| crystal | space group | case | method | remark | result |
|---|---|---|---|---|---|
| ordered Hf0.4Zr0.2Ti0.4S2 | P3m1, no. 156 | point defect Bi_{Ti} (site 1 of 2), sublattice concentration 1/6 | DFT (PBEsol) | doubtful: it includes the strain energy of another functional's geometry | substitutional energy 3.94 eV |
| Pt2AuCu3Pd2 | Fmmm | - | EAM (force field) | - | v_t (polycrystal) 1.873 km/s; θ_D^el 262.3 K |